Calculated properties

* 2H-MoS2 (space group P63/mmc) with Br replacing 2.08% of the S atoms (7.7×10²⁰ cm⁻³), bulk layered crystal, periodic neutral dopants, undoped r2SCAN+rVV10 lattice, site symmetry 3m, no SOC: r2SCAN on r2SCAN+rVV10 geometries (remark: not checked against measurements; another form is close in energy, and other methods may prefer it; its carriers are neither clearly free nor bound) M_tot per dopant 0.87 μB, Br magnetic moment 0.04 μB, moment carried by the atoms neighbouring bromine 0.67 μB
* gaseous Mo(CO)(PMe3), name: carbonyl(trimethylphosphine)molybdenum: binary-encounter-Bethe (BEB) theory on G0W0 levels//ωB97X-D3(BJ) (remark: not checked against measurements) ionization rate constant K_iz for Maxwellian electrons at T_e = 2 eV 3.6e-15 m³/s, ionization rate constant K_iz for Maxwellian electrons at T_e = 3 eV 1.6e-14 m³/s, ionization rate constant K_iz for Maxwellian electrons at T_e = 5 eV 6.3e-14 m³/s, ionization rate constant K_iz for Maxwellian electrons at T_e = 10 eV 2.4e-13 m³/s
* beta-Si3N4, defect pair of a C substitutional on N and a B substitutional on Si, on N bonded to 3 Si at 1.74 Å on average, magnetization 1 μB per cell at charge -1 and 0 μB per cell at charge -2, not the lowest-energy form at charge -1: r²SCAN (remark: the pair isn't bound at some charges; such barriers missed their lab check, and real ones can be far lower) classical activation energy for electron capture at charge -1, from the CC diagram 1.08 eV, Marcus activation energy for electron capture by the defect in charge state -1 0.98 eV, Marcus hole-capture barrier, q = -2 1.02 eV
* (0001)-oriented wurtzite Ga0.67Sc0.33N between short-circuited carbon-terminated TiC(111) electrodes, 8 cation planes, ordered alloy with zigzag chains of the minority cation, rock-salt TiC strained to the film, single domain, planes counted from the interface the polarization points away from: r2SCAN+rVV10 (remark: not checked against measurements; the electrode is strained by up to 6.3%; an electrode reconstructed; an interface reacted) LDOS at E_F (cation plane 1) 0.031 per eV per cation, LDOS at E_F (cation plane 2) 0.0022 per eV per cation, LDOS at E_F (cation plane 3) 0.00026 per eV per cation, LDOS at E_F (cation plane 4) 5.2e-05 per eV per cation, LDOS at E_F (cation plane 5) 8.4e-05 per eV per cation, LDOS at E_F (cation plane 6) 0.00046 per eV per cation